Simulation summary

cubic LaInO3
functional: HSE06
calculated lowest direct bandgap: 4.538 eV
median of the energy distribution of optical transitions: 8.423 eV